Simulation summary

Rh₄MgY₂As₃ in No. 115; r2SCAN; optical absorption per unit volume of a small spherical particle in water between 400 and 700 nm: 16 μm²/μm³; optical absorption per unit volume of a small spherical particle in water between 700 and 1350 nm: 6.8 μm²/μm³
PtPd₂SrAs in No. 129; r2SCAN; optical absorption per unit volume of a small spherical particle in water between 400 and 700 nm: 18 μm²/μm³; optical absorption per unit volume of a small spherical particle in water between 700 and 1350 nm: 6.3 μm²/μm³
AuRhTa₆ in No. 200; r2SCAN; optical absorption per unit volume of a small spherical particle in water between 400 and 700 nm: 10 μm²/μm³; optical absorption per unit volume of a small spherical particle in water between 700 and 1350 nm: 3.1 μm²/μm³
Al₄NiCa in No. 51; r2SCAN; optical absorption per unit volume of a small spherical particle in water between 400 and 700 nm: 9.5 μm²/μm³; optical absorption per unit volume of a small spherical particle in water between 700 and 1350 nm: 2.4 μm²/μm³